Crystal & Symmetry & Theory & Remark & ΔH_mix relative to Ti₂MoPt (P4/mmm) and Ta₂MoPt (P4/mmm) [meV atom⁻¹] \\
\hline
TaTi3Mo2Pt2 & I4mm & r²SCAN+SOC & doubtful: it includes the strain energy of another functional's geometry & -17.71 \\